Computed values

| Compound | Case | Theory | Remark | Result |
|---|---|---|---|---|
| amorphous In-Ga-Zn-O (In:Ga:Zn = 1:1:4) | Zn atom (bonded to 5 O; 2.88 Å from the defect) at interstitial H (charge +1; as a hydroxyl; nearest metals Zn at 2.5 Å, In at 2.6 Å, Ga at 2.7 Å, In at 2.8 Å and Zn at 2.9 Å) | r2SCAN | not checked against measurements; a learned potential made the glass; without the cell's charged background, about 0.2 eV higher per unit of positive charge; with the core hole its sign may differ | Zn 1s BE shift (initial state only) vs. mean Zn BE of the defect-free film -0.06 eV; initial-state Zn 1s core-level binding energy shift relative to the same atom in the defect-free structure 0.04 eV |
| gaseous Sn(SiCl3)Cl3 | name: trichloro(trichlorosilyl)tin | binary-encounter-Bethe (BEB) theory on Hartree-Fock orbitals with an ωB97M-V threshold | not checked against measurements | peak electron-impact total ionization cross section (TICS) 22.7 Å²; energy of the electron-impact ionisation cross-section maximum 70 eV |
| HI(ads) on clean W(110) | non-dissociative adsorption, θ = 0.88 nm⁻² | r2SCAN+rVV10 | at best metastable, as a reacted form is lower in r2SCAN+rVV10 | Q<sub>Bader</sub>(adsorbate), net -0.07 e; Δφ upon adsorption -0.59 eV |
| SiOCH, modeled as methylated amorphous SiO<sub>2</sub> with 2.8 Si-CH<sub>3</sub> and 1.4 OH per nm² | reaction [CHO2]* + Ru(tmm)(CO)3 → [CHO2]Ru(tmm)(CO)2* + CO (Ru(tmm)(CO)3 = tricarbonyl(trimethylenemethane)ruthenium) at a full inhibitor layer of HCOOH (bound by HCOOH + OH* → CHO2* + H2O; 1.4 per nm²), less one molecule per cell,, at a gas pressure of 10 Pa, in a 1.45 nm² simulation cell | transition-state theory on optB88-vdW//r2SCAN+rVV10 | not checked against measurements; from a constrained structure, not a true saddle; one patch of a glass that a learned potential made; the slab may have a lower form; with estimated vibrations | lg(r<sub>net</sub> / s⁻¹) per site, competing pathways excluded, T = 150 °C -15.1; lg(r<sub>net</sub> / s⁻¹) per site, competing pathways excluded, T = 250 °C -12.4; lg(r<sub>net</sub> / s⁻¹) per site, competing pathways excluded, T = 350 °C -10.5 |
| I-adsorbed Al(111) (θ = 10.9 I/nm², initially adsorbate-free surface) | removal of one surface atom as AlI(g), periodic surface cell, 0.83 nm² in area | r2SCAN+rVV10 | not checked against measurements; a rebuilt layer, which a real surface needn't reach; an upper bound | E<sub>rem</sub>, lowest value among the sites found, any ligands sourced from the surface 1.71 eV |
| ZrSiO<sub>4</sub> (amorphous) | reaction Si-O + H2O → Si-OH + H-O of one molecule with one Si-O bond, one site chosen for a low-lying TS, bond length 1.64 Å, attacked Si neighbors: 4 O, leaving O neighbors: 1 Si + 2 Zr, angles to the bond: 100°, 137° | r2SCAN+rVV10 | not checked against measurements; a learned potential made the glass; other bonds change too; the search is unsure in glasses with a metal | encounter complex energy relative to the infinitely separated molecule and glass -1.19 eV |
| cleavage of hydrogen from surface-bound Ni(CH<sub>2</sub>CHCH<sub>2</sub>), with Ni(CH<sub>2</sub>CHCH) and H both staying adsorbed, on NiSi<sub>2</sub>(111) terminated by silicon | - | r2SCAN+rVV10//rev-vdW-DF2 | the same calculation in rev-vdW-DF2 missed its lab check; the barrier may be too low, as DFT didn't follow the whole path | activation energy from the adsorbed reactant 2.01 eV |
| I-adsorbed Cu(111) (θ = 1.5 I/nm², initially adsorbate-free surface) | periodic surface cell, 0.66 nm² in area | r2SCAN+rVV10 | - | mean QTAIM (Bader) atomic charge in the starting surface, surface Cu subsequently bonded to 1 added I -0.03 e; q_Cu from Bader analysis, averaged over surface Cu with 1 bonded added I, after modification 0.06 e; avg. Cu-Cu back bond length, surface before modification, intact bonds, surface Cu with 1 added I 2.513 Å; mean bond distance from surface Cu carrying 1 added I to its back-bonded Cu neighbours, intact bonds, after modification 2.533 Å |
| otherwise H-covered Si(001) with a (2×1) reconstruction | reaction Ge2H5* → GeH* + GeH4(g) (elimination from an adsorbed fragment; the group's GeH3 leaves with one of its own H atoms) at the two atoms of one dimer (Si-Ge2H5 and Si-H), slab model with a 2.36 nm² lateral cell | ωB97M-V//r2SCAN+rVV10 with a CCSD(T) cluster correction | not checked against measurements | reaction energy to the separated products 1.73 eV; energy of reaction to the adsorbed products (desorption not included) 1.43 eV; desorption energy of the gas-phase product 0.30 eV |
| an adatom of F on free-standing monolayer 1T-PtS2 | - | HSE06 | such sites, shapes and spins missed their lab check | μ<sub>spin</sub>, net, at charge +1 0.0 μB; distance from F to the nearest S atom, charge state q = +1 1.58 Å; height of the F atom above the outermost atomic plane (q = +1) 1.41 Å; Bader charge of the F atom in charge state +1 -0.67 e; μ<sub>spin</sub>, net, at charge 0 1 μB; distance from F to the nearest S atom, charge state q = 0 1.65 Å |
| RuCl* → Ru* + Cl* on Ru(0001) | - | harmonic transition-state theory on RPBE//rev-vdW-DF2 | - | log10(k<sub>f</sub>/s⁻¹) at 200 °C 4.1; log10(k<sub>f</sub>/s⁻¹) at 300 °C 5.5; log10(k<sub>f</sub>/s⁻¹) at 400 °C 6.5; log₁₀(k_−1/s⁻¹), reverse step, per site with θ = 1 for each reacting adsorbate, T = 300 °C 8.0 |
| (O<sub>2</sub>)_i in a-Ga<sub>2</sub>O<sub>3</sub> | void-adjacent site where it sits as triplet O<sub>2</sub> in charge state 0, neither O bonded to a metal | HISS | a learned potential made the glass; not checked against measurements, and a related check on crystals missed; one site in one model | effective correlation energy U -0.01 eV |
| gaseous BaMe2 | name: dimethylbarium | binary-encounter-Bethe (BEB) theory on Hartree-Fock orbitals with an ωB97M-V threshold | not checked against measurements; too low, as an outer core shell is left out | Maxwellian electron-impact ionization rate coefficient at T<sub>e</sub> = 2 eV 1.9e-15 m³/s; Maxwellian electron-impact ionization rate coefficient at T<sub>e</sub> = 3 eV 9.1e-15 m³/s; Maxwellian electron-impact ionization rate coefficient at T<sub>e</sub> = 5 eV 3.7e-14 m³/s; Maxwellian electron-impact ionization rate coefficient at T<sub>e</sub> = 10 eV 1.3e-13 m³/s |
| theta-Al<sub>2</sub>O<sub>3</sub> | H<sub>i</sub> defect, lowest-energy configuration for each charge state | DD-r2SCAN | not checked against measurements | Ω<sub>rel</sub> for q = +1 with E<sub>F</sub> at the valence-band maximum 2.5 Å^3; relaxation volume (charge state +1, electron reservoir at the CBM) 9.7 Å^3; linear strain dependence of the formation energy under in-plane biaxial tension on (001), defect charge +1, Fermi level pinned at the valence band edge -76 meV/%; formation energy change per unit tensile strain under [100] uniaxial stress, q = +1, E<sub>F</sub> at the valence band maximum -38 meV/% |
| gas-phase dissociative electron attachment e⁻ + Ru(CO)3(tBu-dad) → Ru(CO)3⁻ + tBu-dad | tBu-dad: 1,4-di-tert-butyl-1,4-diazabutadiene | ωB97M-V//ωB97X-D3(BJ) | not checked against measurements | thermodynamic threshold (T = 0 K) 0.86 eV |
| nitrogen substituting for oxygen in amorphous indium gallium oxide with In:Ga = 3:1 | site: O, original bonds: O–In 2.06 Å, O–In 2.07 Å, O–In 2.10 Å | r2SCAN | a learned potential made the glass; not checked against measurements, and a related check on crystals missed; a single hole may be bound too weakly; one site in one model; in a larger cell the conduction band may take its electrons | effective correlation energy U 0.82 eV |
| amorphous In-Ga-Zn-O (In:Ga:Zn = 3:1:2) | O atom (bonded to 2 In and 1 Ga; 2.63 Å from the defect) at an O vacancy holding one H (charge +1; as H on metal; the missing O was bonded to 3 In and 1 Zn; nearest metals Zn at 1.8 Å, In at 2.1 Å, In at 2.5 Å, In at 2.6 Å and Zn at 3.6 Å) | LAK on r2SCAN geometries | such values missed their lab check; a learned potential made the glass | oxygen-17 quadrupolar coupling C_Q 4.36 MHz |
| bilayer-stepped 4H-SiC(0001), otherwise H-saturated | reaction SiCl3CH3(g) → SiCl2CH3* + Cl* (dissociative adsorption; SiCl2CH3 goes to the C atom and Cl to the Si atom) at an atom of a step's edge and a top atom bonded to it (bare C and bare Si), slab model with a 2.62 nm² lateral cell | ωB97M-V//r2SCAN+rVV10 | r2SCAN+rVV10 missed its lab check on barriers | energy barrier measured from the adsorbed state 0.41 eV; TS energy vs. separated reactants -0.45 eV; barrier for the reverse reaction 1.78 eV; overall activation energy, largest rise from any state to a later one 0.41 eV |
| interstitial H in a stack of monoclinic HfO2(001) between Ti3AlC(001) electrodes | 1.8 Å from the electrode's outer plane at interface 1, 7.5×10¹³ per cm² | HSE06 | one site in one model; run without spin | Bader electron transfer from the defect to the electrode -0.51; net Bader charge of the H atom -0.67 e |
| gas-phase dissociative ionization e⁻ + dmap → (CH3)2NCH2CHCH3⁺ (rearranged) + O + 2 e⁻ | parent molecule: 1-dimethylamino-2-propoxyl radical | B2GP-PLYP-D3(BJ)//ωB97X-D3(BJ) | not checked against measurements | thermodynamic threshold (T = 0 K) 8.58 eV |
| 4H-SiC (P63mc) with Sb on 2.78% of the C sites (1.3×10²¹ cm⁻³) | periodic array of neutral dopants, site beside 4 Si (hexagonal), at the undoped r2SCAN lattice, site symmetry 3m | r2SCAN | not checked against measurements; another form is close in energy, and other methods may prefer it | change in the Fermi level's height above the CBM on including SOC (rigid bands of the undoped host filled with as many electrons) 0.000 eV |
| NH<sub>2</sub>/NH-terminated β-Si<sub>3</sub>N<sub>4</sub>(0001) (6.0 and 6.0 nm⁻², respectively) | etch step (*N)Si(OH)3 + H2O(g) → *NH + Si(OH)4(g) (H2O breaking the last Si-N back bond; once the site has reacted with 2 H2O), periodic surface cell, 1.50 nm² in area | ωB97M-V//r2SCAN+rVV10 with a CCSD(T) cluster correction | not checked against measurements | adsorption energy before reaction (negative if bound) -0.52 eV; reaction energy ΔE = E(separated products) − E(separated reactants) -0.07 eV; energy of the adsorbed product state with respect to the separated reactants -1.23 eV; desorption energy of the volatile product 1.17 eV |
| amorphous In-Ga-Zn oxide (In:Ga:Zn = 2:3:1) | O atom (neighbours Ga at 1.87 Å (which has 3 O), Ga at 1.89 Å (4 O), Ga at 1.91 Å (4 O); 3.02 Å from the defect) at an O vacancy (charge +1; the missing O was bonded to 1 In and 2 Ga; nearest metals Ga at 1.7 Å, In at 2.1 Å, Ga at 2.6 Å, Ga at 2.6 Å and Ga at 3.4 Å) | r2SCAN | a learned potential made the glass; this form is never the stable one in HSE06 | s-orbital spin population in the atom's PAW sphere 0.007 electrons; p component of the local spin magnetization in the PAW sphere 0.031 electrons |
| Co + Sr system (two neutral atoms in free space) | for the lowest state found, signed by the polarity of the strontium end | scalar-relativistic r2SCAN | - | dipole moment at a separation of 1.2 Å 3.98 D; dipole moment at a separation of 1.3 Å 4.31 D; dipole moment at a separation of 1.4 Å 4.53 D; dipole moment at a separation of 1.5 Å 4.62 D; dipole moment at a separation of 1.6 Å 4.64 D; dipole moment at a separation of 1.8 Å 3.38 D |
| gas-phase dissociative electron attachment e⁻ + MoO2(OiPr) → MoO2⁻ + OiPr | - | B2GP-PLYP-D3(BJ)//ωB97X-D3(BJ) | not checked against measurements | thermodynamic threshold (T = 0 K) 2.83 eV |
| the reaction Al(N(CH3)2)2Cl* → Al(N(CH3)2)2* + Cl* on Al-terminated Al3Ta(110) | - | RPBE//rev-vdW-DF2 | - | activation energy from the adsorbed reactant 0.50 eV; apparent activation barrier, referenced to the gas-phase reactant -1.06 eV |
| SrTiO<sub>3</sub> with the perovskite structure | pseudomorphic (110) layer, biaxial strain ε<sub>∥</sub> = -0.5%, sp. gr. Cm | r2SCAN+rVV10 | not checked against measurements; its symmetry isn't settled | average bond length at the Sr sites 2.735 Å; minimum bond length around Sr 2.599 Å; ECoN(Sr) 11.6; largest Sr displacement magnitude u<sub>max</sub> from ideal positions 0.02 Å; average bond length at the Ti sites 1.947 Å; minimum bond length around Ti 1.928 Å |
| CpH adsorbed on Al-terminated Al3Ti(110) | - | r2SCAN+rVV10//rev-vdW-DF2 | the same calculation in rev-vdW-DF2 missed its lab check | adsorption energy E<sub>ads</sub> (negative = bound) -0.85 eV; E<sub>f</sub> (vs. CH<sub>4</sub>(g), H<sub>2</sub>(g)) 5.91 eV |
| S-substituted (112)[1-10] STGB (Si site) of C11b MoSi<sub>2</sub> | 2.44 solutes per nm² of boundary | LAK + Landauer transport | the same calculation in r2SCAN missed its lab check on pure metals' clean boundaries; the functionals differ widely on the added resistance; may not be converged; sensitive to the cell, as the crystal has few channels | Δγ<sub>GB</sub> (specific resistance change from the clean GB) 0.7 fΩ m²; specific resistance (resistance × area) 17.1 fΩ m²; mean reflection coefficient for electrons 66.5 %; Landauer–Büttiker conductance per unit area 0.03895 ×10¹⁵ S/m² |
| Sc adatom on Al-terminated L12 Al3Sc(110) | bulk-terminated, minimum-surface-energy termination | r2SCAN | this method missed its lab check on pure metals' adatoms; its lowest form is Sc on Al's site plus Al adatom; uses lower magnetic states in which it wasn't relaxed | migration energy along [001] 0.96 eV; diffusion activation energy Q = E<sub>f</sub> + E<sub>m</sub> along [001], stoichiometric crystal at 300 °C 1.79 eV; transition-state energy relative to the unreconstructed defect for migration along [001] 0.96 eV; migration energy perpendicular to [001] 1.00 eV; sum of formation and migration energies for diffusion across [001], stoichiometric composition at 300 °C 1.83 eV; saddle-point energy E<sub>sp</sub> for jumps transverse to [001], measured from the unreconstructed defect 1.00 eV |
| peroxide defect formed by hole self-trapping (charge state +2) in a-InGaZnO<sub>4</sub> | on atoms within a few Å of an O site at the top of the valence band, originally bonded to Zn at 1.97 Å, Ga at 1.99 Å, In at 2.13 Å, Zn at 2.16 Å | r2SCAN | a learned potential made the glass; not checked against measurements, and a related check on crystals missed; one site in one model | (0/+2) CTL below the CBM 1.36 eV; (0/+2) CTL above the VBM 0.07 eV |
| SiH<sub>3</sub>I on Si-terminated NbSi<sub>2</sub>(10-12) | - | optB88-vdW//rev-vdW-DF2 | the same calculation in rev-vdW-DF2 missed its lab check on binding energies; some starts fell apart, so it may be short-lived | adsorption Gibbs free energy ΔG<sub>ads</sub>(T, p) at T = 200 °C and p = 10 Pa, harmonic approximation 0.63 eV; adsorption Gibbs free energy ΔG<sub>ads</sub>(T, p) at T = 300 °C and p = 10 Pa, harmonic approximation 0.86 eV; adsorption Gibbs free energy ΔG<sub>ads</sub>(T, p) at T = 400 °C and p = 10 Pa, harmonic approximation 1.09 eV |